Calculated properties

- c-Si, Pt substitutional neighboring a B substitutional, charge state 0, Cs symmetry, close to C3v: PBEsol at r2SCAN's lattice mean distance from B to 3 Si neighbours (for the defect's B, 64-site cell, one k-point) 2.075 Å
- 4H-SiC, Cl incorporated on the C sublattice neighboring B incorporated on the C sublattice, 4H host, defect with charge +2 and Cs point-group symmetry: HSE06 at r2SCAN's lattice mean distance from B to 3 Si neighbours (for the defect's B) 1.891 Å